{"formula": "monoclinic GdNbO₄", "xc": "PBEsol, of the electrons alone, at long wavelengths", "optical index n": 2.269, "optical anisotropy Δn": 0.132}